Compound & Space group & Method & max. atomic spin moment m$_{s}$ [Bohr magnetons] \\
\hline
AgCoCl$_{3}$ & Cmc2$_{1}$ & rev-vdW-DF2 & 2.401 \\